Simulation summary

formula & space group & system & functional & remark & result \\
\hline
zinc-blende SiGe & - & fluorine in an interstitial position (F$_{\mathrm{i}}$), an ordered alloy, charge 0, spin 1/2, about Cs symmetry, nucleus: Ge with 1 F at 2.20 Å and 3 Si at 2.36 Å, with the most spin & r2SCAN on HSE06 geometries & this charge is never the stable one & spin density integrated over the atom's Voronoi cell 0.291 electrons \\
diamond cubic Si & Fd-3m & Sn on Si's site next to interstitial Si, charge +1, spin 1/2, about Cs symmetry, nucleus: Si with 3 Si at 2.33 to 2.34 Å and 1 Sn at 2.53 Å, 4.7 Å from the atom with the most spin & HSE06 & this charge is never the stable one & spin density integrated over the atom's Voronoi cell 0.018 electrons; s-orbital spin population in the atom's PAW sphere 0.004 electrons; integrated p spin density inside the atomic PAW sphere 0.006 electrons \\
β-Si3N4 & P63/m & Ti on Si's site next to interstitial H, charge -2, spin 1/2, about Cs symmetry, nucleus: Si with 4 N at 1.69 to 1.76 Å, 3.28 Å from the atom with the most spin, mean of 2 alike & PBEsol on HSE06 geometries & - & spin density integrated over the atom's Voronoi cell 0.007 electrons \\
alpha-quartz silicon(IV) oxide & P3$_2$21 & copper-on-silicon substitution (Cu$_{\mathrm{Si}}$), charge -2, spin 1/2, about C2 symmetry, nucleus: Si with 4 O at 1.56 to 1.65 Å, 3.12 Å from the atom with the most spin, mean of 2 alike & HSE06 & - & spin density integrated over the atom's Voronoi cell 0.003 electrons; integrated p spin density inside the atomic PAW sphere 0.001 electrons; d-orbital spin population in the atom's PAW sphere 0.001 electrons \\
monoclinic hafnium dioxide & - & complex formed by an oxygen vacancy defect and a titanium-on-hafnium substitution (Vac$_{\mathrm{O}}$–Ti$_{\mathrm{Hf}}$), charge 0, spin 1, on the O site with 3 Hf at a mean 2.08 Å, about C1 symmetry, nucleus: Hf with 7 O at 2.05 to 2.25 Å, 6.19 Å from the atom with the most spin & r2SCAN on HSE06 geometries & - & spin density integrated over the atom's Voronoi cell 0.004 electrons \\
tetragonal hafnium(IV) silicate & I4$_1$/amd & phosphorus-on-silicon substitution (P$_{\mathrm{Si}}$), charge 0, spin 1/2, about C2 symmetry, nucleus: Hf with 8 O at 2.11 to 2.28 Å, 3.72 Å from the atom with the most spin, mean of 2 alike & r2SCAN on HSE06 geometries & this charge is never the stable one & spin density integrated over the atom's Voronoi cell 0.006 electrons \\
wurtzite aluminium nitride & P6$_3$mc & phosphorus-on-aluminum substitution (P$_{\mathrm{Al}}$), charge +1, spin 1/2, about Cs symmetry, nucleus: P with 4 N at 1.75 to 1.84 Å, part of the defect and with the most spin & PBEsol on HSE06 geometries & this charge is never the stable one & spin density integrated over the atom's Voronoi cell 0.327 electrons \\
rutile tin(IV) oxide & P4$_2$/mnm & complex formed by an oxygen vacancy defect and an aluminum-on-tin substitution (Vac$_{\mathrm{O}}$–Al$_{\mathrm{Sn}}$), charge +2, spin 1/2, about Cs symmetry, nucleus: Sn with 6 O at 2.04 to 2.13 Å, 4.61 Å from the atom with the most spin, mean of 2 alike & HSE06 & - & spin density integrated over the atom's Voronoi cell 0.000 electrons; s-orbital spin population in the atom's PAW sphere -0.001 electrons; d-orbital spin population in the atom's PAW sphere 0.001 electrons \\
Si2N2O & Cmc21 & P on Si's site next to interstitial H, charge +1, spin 1/2, about C1 symmetry, nucleus: Si with 1 O at 1.62 Å and 3 N at 1.72 to 1.74 Å, 2.82 Å from the atom with the most spin & PBEsol on HSE06 geometries & this charge is never the stable one & spin density integrated over the atom's Voronoi cell 0.000 electrons \\
4H-carborundum & P6$_3$mc & complex formed by a carbon vacancy defect and antisite silicon on the carbon sublattice (Vac$_{\mathrm{C}}$–Si$_{\mathrm{C}}$), 4H polytype, charge +1, spin 1/2, on the quasi-cubic site of C and the quasi-cubic site of C, about C1 symmetry, nucleus: C with 4 Si at 1.86 to 1.90 Å, 3.78 Å from the atom with the most spin & r2SCAN on HSE06 geometries & - & spin density integrated over the atom's Voronoi cell 0.048 electrons \\
wurtzite GaN & P63mc & interstitial Ti, charge +2, spin 1, about C3v symmetry, nucleus: Ga with 4 N at 1.90 to 2.03 Å and 1 Ti at 2.65 Å, 2.65 Å from the atom with the most spin, mean of 3 alike & PBEsol on HSE06 geometries & - & spin density integrated over the atom's Voronoi cell 0.018 electrons \\